First-principles data

Crystal & Case & Theory & Remark & Result \\
\hline
non-crystalline In–Ga–Zn oxide with [In]:[Ga]:[Zn] = 1:3:6 & O atom (bonded to 2 Ga and 2 Zn; 2.84 Å from the defect) at interstitial H (charge -1; as a hydroxyl; nearest metals Zn at 2.4 Å, Ga at 2.4 Å, Ga at 2.6 Å, Ga at 2.8 Å and Zn at 3.1 Å) & r2SCAN & such values missed their lab check; a learned potential made the glass; metals trap two of the electrons, and in HSE06 such forms are almost never as stable as charge +1 & oxygen-17 quadrupolar coupling C_Q -1.92 MHz; η (EFG) 0.55 \\
Sr interstitial in a-Ta$_2$O$_5$ & Fermi energy at midgap & r²SCAN+rVV10 on r²SCAN geometries & not checked against measurements; a learned potential made the glass & equilibrium charge state 2 e \\